Calculated properties

Task: estimate the r2SCAN result for Pt2Mg4YSr [No. 38] (+2% axial strain along [100] at fixed cross-section).
Answer: D(E) averaged from about 0.2 eV below to about 0.2 eV above E_F 0.541 states/eV per atom, ΔE vs. the undeformed cell 2.551 meV/atom and uniaxial tensile stress (negative in compression) 1.718 GPa

Q: What does HSE06 give for In3MgBa4 [No. 166]?
A: The D(E) averaged from about 0.2 eV below to about 0.2 eV above E_F is 0.662 states/eV per atom.

Task: estimate the r2SCAN result for CuZrSi [No. 194].
Answer: D(E) averaged from about 0.2 eV below to about 0.2 eV above E_F 0.450 states/eV per atom

Task: estimate the r2SCAN result for MgNi2Al [P63/mmc].
Answer: D(E) averaged from about 0.2 eV below to about 0.2 eV above E_F 0.541 states/eV per atom, G_Hill 53.38 GPa, Hill-averaged Young's modulus 136.3 GPa, relative total energy (P4/mmm phase taken as zero) 116.3 meV/atom, Poisson's ratio ν_H in the Hill approximation 0.276 and v_L (polycrystal) 5.833 km s⁻¹

Q: What does PBEsol give for Cr3Si-type triniobium aluminide (uniaxial strain ∥ [001]: -0.5%)?
A: The D(E) averaged from about 0.2 eV below to about 0.2 eV above E_F is 1.507 states/eV per atom, the ΔE vs. the undeformed cell is 0.072 meV/atom and the uniaxial tensile stress (negative in compression) is -0.470 GPa.

Task: estimate the PBEsol result for Cd2ZnS2Se [I4mm].
Answer: D(E) averaged from about 0.2 eV below to about 0.2 eV above E_F 0.176 states/eV per atom

Q: What does MVS give for AlSnMg6 [No. 123] (biaxial ε_∥ = +0.5%, (100) plane)?
A: The D(E) averaged from about 0.2 eV below to about 0.2 eV above E_F is 0.343 states/eV per atom.

Task: estimate the sX-LDA result for AgAu2CuIn2 [P3m1].
Answer: D(E) averaged from about 0.2 eV below to about 0.2 eV above E_F 0.203 states/eV per atom

Q: What does LDA give for H2Mn2O3 [No. 164] (using the H2Zn2O3 cell parameters)?
A: The D(E) averaged from about 0.2 eV below to about 0.2 eV above E_F is 0.461 states/eV per atom, the spin polarization near the Fermi level is 50.00 % and the maximum local spin moment is 4.071 Bohr magnetons.

Task: estimate the SG4 result for MoOBr2 [C2/m] (+2.4% biaxial strain in the (100) plane).
Answer: D(E) averaged from about 0.2 eV below to about 0.2 eV above E_F 0.418 states/eV per atom

Task: estimate the r2SCAN result for Ga4MgCa [No. 191] (using the SrMgGa4 cell parameters).
Answer: D(E) averaged from about 0.2 eV below to about 0.2 eV above E_F 0.383 states/eV per atom

Task: estimate the r²SCAN+D3(BJ) result for europium oxybromide (EuOBr) [No. 129].
Answer: D(E) averaged from about 0.2 eV below to about 0.2 eV above E_F 0.453 states/eV per atom, spin polarization near the Fermi level 99.93 % and maximum local spin moment 5.934 Bohr magnetons

Q: What does r2SCAN give for Fe2SmC2 [No. 139] (biaxial ε_∥ = -1.5%, (100) plane)?
A: The D(E) averaged from about 0.2 eV below to about 0.2 eV above E_F is 0.937 states/eV per atom, the spin polarization near the Fermi level is 66.22 % and the maximum local spin moment is 5.279 Bohr magnetons.

Q: What does r2SCAN give for CoIr4Zr5 [No. 123]?
A: The D(E) averaged from about 0.2 eV below to about 0.2 eV above E_F is 0.731 states/eV per atom, the spin polarization near the Fermi level is 3.38 % and the maximum local spin moment is 1.444 Bohr magnetons.

Q: What does r²SCAN+rVV10 give for SrCaP4 [C2] (remark: doubtful: the k-mesh, or the interpolation on it, may be too coarse)?
A: The D(E) averaged from about 0.2 eV below to about 0.2 eV above E_F is 0.237 states/eV per atom.

Task: estimate the PBEsol result for RhNaF6 [No. 148] (biaxial ε_∥ = -0.5%, (0001) plane).
Answer: D(E) averaged from about 0.2 eV below to about 0.2 eV above E_F 0.895 states/eV per atom, spin polarization near the Fermi level -100 %, maximum local spin moment 1.190 Bohr magnetons and mean in-plane stress (negative in compression) -0.050 GPa